Computed values

| Formula | Symmetry | Theory | Density of states within about 0.4 eV of the Fermi energy [states/eV per atom] |
|---|---|---|---|
| tetragonal Ag2CuSbS4 | I-42m, no. 121 | hybrid DFT (HSE06) | 0.007 |